Compound	Space group	Functional	Electron mean free path λ at 300 K (r2SCAN, with any SOC correction) [nm]	Phonon contribution to the electrical resistivity at 300 K at the r2SCAN level, with any spin-orbit coupling (SOC) correction included [μΩ cm]
dysprosium monophosphide	Fm-3m	phonons alone in r2SCAN, at 300 K	28.2	30.01